DFT results

spinel magnesium indium selenide | optB86b-vdW | heat of formation -0.71 eV per atom
TiMnRhSn [#216] | PBEsol | heat of formation -0.48 eV per atom
CuAu2AsS4 [#121] | r²SCAN+SOC | heat of formation -0.02 eV per atom
La2FeZnO6 [#148] | mBEEF (remark: doubtful: it includes the strain energy of another functional's geometry) | heat of formation -2.67 eV per atom
In3GaP2Sb2 [#5] | SCAN (remark: doubtful: it includes the strain energy of another functional's geometry) | heat of formation -0.23 eV per atom
CaBiO2Cl [P21/m] | PBEsol | heat of formation -2.09 eV per atom
Ga4Al2PSb5 [P3m1] | SG4 | heat of formation -0.07 eV per atom
Co6ZnGaPb4 [#191] | GAM (remark: doubtful) | heat of formation 0.48 eV per atom